Computed values

According to HSE03, orthorhombic hafnium aluminum silicide Hf<sub>2</sub>AlSi<sub>2</sub> in #71 has a calculated band gap of 0.00 eV.
According to WC+SOC, hexagonal niobium(II) sulfide in #187 (-1% biaxial strain parallel to (10-10)) has a calculated band gap of 0.00 eV.
At the DFT-HSE06 level, orthorhombic Li-Mg compound Li<sub>2</sub>Mg in #63 shows a calculated band gap of 0.00 eV.
At the MGGAC level, rhombohedral calcium bismuth oxide CaBiO<sub>3</sub> in #146 shows a calculated band gap of 2.52 eV.